{"compound": "CaAl2O4 (calcium monoaluminate)", "space_group": "P21", "expt.": "CaAl2O4 (P21/c): refractive index = 1.643 (at 589 nm, single value)", "method": "r²SCAN shifted to the HSE06 gap", "principal index of refraction at λ = 589 nm with vibration direction 23° from c": 1.64, "refractive index for 589 nm light polarised parallel to the b-axis": 1.65, "n(589 nm) at 28° from the a axis": 1.65}
{"compound": "SrPb4Se5", "space_group": "Immm", "method": "r²SCAN shifted to the HSE06 gap+SOC", "refractive index at 589 nm for light polarized along a": 4.83, "refractive index for 589 nm light polarised parallel to the b-axis": 4.33, "refractive index at 589 nm for light polarized along c": 4.84}